Simulation summary

Crystal & Symmetry & System & Method & Remark & Result \\
\hline
Cr1 Nb2 Si6 & C222 & - & MACE-MPA-0 (machine-learned potential) & - & modulus of rigidity (Hill average) 143.5 GPa; isotropic Young's modulus in the Voigt–Reuss–Hill (VRH) scheme 349.8 GPa; Poisson's ratio from the Hill-averaged bulk and shear moduli 0.219; polycrystalline longitudinal elastic wave velocity vl 8.584 km/s; vt (polycrystal) 5.149 km/s; elastic Debye temperature θD 706.1 K \\
Ag2 Cu2 Pt3 & C2/m & - & MACE-MPA-0 (machine-learned potential) & - & modulus of rigidity (Hill average) 45.28 GPa; isotropic Young's modulus in the Voigt–Reuss–Hill (VRH) scheme 123.0 GPa; Poisson's ratio from the Hill-averaged bulk and shear moduli 0.358; polycrystalline longitudinal elastic wave velocity vl 3.775 km/s; vt (polycrystal) 1.776 km/s; elastic Debye temperature θD 239.5 K \\
CrPO4 (chromic phosphate) & Cmcm & P = 15 GPa & GGA-PBEsol & - & modulus of rigidity (Hill average) 92.06 GPa; isotropic Young's modulus in the Voigt–Reuss–Hill (VRH) scheme 238.0 GPa; Poisson's ratio from the Hill-averaged bulk and shear moduli 0.293; polycrystalline longitudinal elastic wave velocity vl 8.456 km/s; vt (polycrystal) 4.578 km/s; elastic Debye temperature θD 724.3 K \\
Ca4 Ir2 N4 Pt1 Rh1 & Fmmm & - & PET-OMat-S (machine-learned potential) & - & modulus of rigidity (Hill average) 51.57 GPa; isotropic Young's modulus in the Voigt–Reuss–Hill (VRH) scheme 133.3 GPa; Poisson's ratio from the Hill-averaged bulk and shear moduli 0.293; polycrystalline longitudinal elastic wave velocity vl 4.896 km/s; vt (polycrystal) 2.649 km/s; elastic Debye temperature θD 342.8 K \\
Cu2HgSiS4 & I-42m & - & PET-MAD-S 1.6+D3(BJ) (machine-learned potential) & - & modulus of rigidity (Hill average) 27.81 GPa; isotropic Young's modulus in the Voigt–Reuss–Hill (VRH) scheme 74.64 GPa; elastic stiffness constant C11 105.0 GPa; elastic stiffness constant C12 72.18 GPa; elastic stiffness constant C13 65.99 GPa; elastic stiffness constant C33 93.53 GPa \\
WMn4Al & F-43m & - & r²SCAN & doubtful & modulus of rigidity (Hill average) 66.93 GPa; isotropic Young's modulus in the Voigt–Reuss–Hill (VRH) scheme 182.6 GPa; elastic stiffness constant C11 366.8 GPa; elastic stiffness constant C12 152.4 GPa; elastic stiffness constant C44 48.37 GPa; highest spin magnetic moment among all atomic sites 1.526 μ_B \\
Co5 Ti1 & Cm & - & EAM (force field) & - & modulus of rigidity (Hill average) 49.70 GPa; isotropic Young's modulus in the Voigt–Reuss–Hill (VRH) scheme 135.5 GPa; Poisson's ratio from the Hill-averaged bulk and shear moduli 0.363; polycrystalline longitudinal elastic wave velocity vl 5.443 km/s; vt (polycrystal) 2.521 km/s; elastic Debye temperature θD 368.0 K \\
Ag1 Mn1 O2 & P-1 & - & r²SCAN & - & modulus of rigidity (Hill average) 34.89 GPa; isotropic Young's modulus in the Voigt–Reuss–Hill (VRH) scheme 95.70 GPa; highest spin magnetic moment among all atomic sites 3.673 μ_B; Poisson's ratio from the Hill-averaged bulk and shear moduli 0.371; polycrystalline longitudinal elastic wave velocity vl 5.127 km/s; vt (polycrystal) 2.320 km/s \\
Ag2 Hf1 S2 Se1 & C2/m & - & PET-OMAD-S (machine-learned potential) & - & modulus of rigidity (Hill average) 11.97 GPa; isotropic Young's modulus in the Voigt–Reuss–Hill (VRH) scheme 32.26 GPa; Poisson's ratio from the Hill-averaged bulk and shear moduli 0.347; polycrystalline longitudinal elastic wave velocity vl 2.749 km/s; vt (polycrystal) 1.331 km/s; elastic Debye temperature θD 158.9 K \\
Ba2 In1 Sn1 & Cm & - & PET-MAD-S 1.6 (machine-learned potential) & - & modulus of rigidity (Hill average) 10.04 GPa; isotropic Young's modulus in the Voigt–Reuss–Hill (VRH) scheme 25.65 GPa; Poisson's ratio from the Hill-averaged bulk and shear moduli 0.277; polycrystalline longitudinal elastic wave velocity vl 2.661 km/s; vt (polycrystal) 1.478 km/s; elastic Debye temperature θD 136.9 K \\
F4 K2 O2 Te1 & I4/m & cell parameters taken from Rb2TeO2F4 & SevenNet-l3i5 (machine-learned potential) & - & modulus of rigidity (Hill average) 5.00 GPa; isotropic Young's modulus in the Voigt–Reuss–Hill (VRH) scheme 11.96 GPa; elastic stiffness constant C11 10.22 GPa; elastic stiffness constant C12 0.98 GPa; elastic stiffness constant C13 5.36 GPa; elastic stiffness constant C33 23.83 GPa \\
Nb2Au4Cd3 & P-3m1 & on the lattice of Zr2Au4Cd3 & PET-MAD-S 1.6 (machine-learned potential) & - & modulus of rigidity (Hill average) 26.96 GPa; isotropic Young's modulus in the Voigt–Reuss–Hill (VRH) scheme 73.44 GPa; elastic stiffness constant C11 155.1 GPa; elastic stiffness constant C12 77.71 GPa; elastic stiffness constant C13 57.26 GPa; elastic stiffness constant C33 118.1 GPa \\
Bi4 Se3 & C2/m & - & GGA-PBEsol & - & modulus of rigidity (Hill average) 13.31 GPa; isotropic Young's modulus in the Voigt–Reuss–Hill (VRH) scheme 35.09 GPa; Poisson's ratio from the Hill-averaged bulk and shear moduli 0.319; polycrystalline longitudinal elastic wave velocity vl 2.436 km/s; vt (polycrystal) 1.256 km/s; elastic Debye temperature θD 134.5 K \\
Sc3As2S & P63/mmc & - & PET-OMat-S (machine-learned potential) & - & modulus of rigidity (Hill average) 52.39 GPa; isotropic Young's modulus in the Voigt–Reuss–Hill (VRH) scheme 130.7 GPa; elastic stiffness constant C11 144.6 GPa; elastic stiffness constant C12 51.11 GPa; elastic stiffness constant C13 57.85 GPa; elastic stiffness constant C33 152.9 GPa \\
Mn1 Mo1 P2 & P63/mmc & - & PET-OMat-S (machine-learned potential) & - & modulus of rigidity (Hill average) 107.9 GPa; isotropic Young's modulus in the Voigt–Reuss–Hill (VRH) scheme 266.4 GPa; elastic stiffness constant C11 232.9 GPa; elastic stiffness constant C12 77.47 GPa; elastic stiffness constant C13 148.4 GPa; elastic stiffness constant C33 406.7 GPa \\
B2 Mn5 & C2/c & - & SevenNet-l3i5 (machine-learned potential) & - & modulus of rigidity (Hill average) 74.79 GPa; isotropic Young's modulus in the Voigt–Reuss–Hill (VRH) scheme 204.8 GPa; Poisson's ratio from the Hill-averaged bulk and shear moduli 0.369; polycrystalline longitudinal elastic wave velocity vl 6.944 km/s; vt (polycrystal) 3.162 km/s; elastic Debye temperature θD 502.9 K \\